First-principles data

HfSi4Ge2C7 (Cm) / DFT-PBEsol / ΔE_mix vs. Imm2 HfSi6C7 and Imm2 HfGe6C7 7.443 meV per atom